DFT results

Experiment gives unstrained NbN (fcc, Fm-3m) a resistivity of 78 μΩ cm.
Q: What does DFT-PBEsol give for WC-type niobium mononitride ((10-10) in-plane biaxial strain of -3%)?
A: The resistivity at 300 K is 16.8 μΩ cm.

Q: What does DFT-r2SCAN give for CuNiAs [No. 216] (remark: doubtful)?
A: The resistivity at 300 K is 24.4 μΩ cm.

Task: estimate the DFT-PBEsol result for AlCuZn [No. 40] (constrained to the AuCuAl lattice).
Answer: resistivity at 300 K 14.6 μΩ cm

Q: What does DFT-r2SCAN give for TiZrCSe [No. 187]?
A: The resistivity at 300 K is 23.0 μΩ cm.

Task: estimate the DFT-PBEsol result for Pt2CuZn [Pmm2].
Answer: resistivity at 300 K 5.6 μΩ cm

Task: estimate the DFT-r2SCAN result for NbMo3CN [Imm2].
Answer: resistivity at 300 K 39.6 μΩ cm

Task: estimate the DFT-r2SCAN result for Zn$_{3}$Pt$_{5}$ [No. 166].
Answer: resistivity at 300 K 11.2 μΩ cm

Measurements on Mo2C (hexagonal, P63/mmc) find a resistivity of 97 μΩ cm.
Task: estimate the DFT-r2SCAN result for molybdenum hemicarbide [No. 166].
Answer: resistivity at 300 K 14.3 μΩ cm

Q: What does DFT-PBEsol give for ScSbTe [No. 129]?
A: The resistivity at 300 K is 19.1 μΩ cm.

Q: What does DFT-PBEsol give for In$_{2}$Rh$_{3}$Ti [No. 123]?
A: The resistivity at 300 K is 23.8 μΩ cm.

When unstrained CoSi2 (fluorite, Fm-3m) is measured, the resistivity is 15 μΩ cm (298 K, approximate).
Task: estimate the DFT-PBEsol result for fluorite-type cobalt disilicide (ε_[111] = -1%, uniaxial).
Answer: resistivity at 300 K 9.0 μΩ cm

Q: What does DFT-r2SCAN give for GaAuTi$_{4}$C$_{2}$ [No. 187]?
A: The resistivity at 300 K is 50.3 μΩ cm.